Simulation summary

Formula, Space group, Functional, ΔHf [eV per atom]
ScHfZn4, P4/mmm, PBEsol, -0.2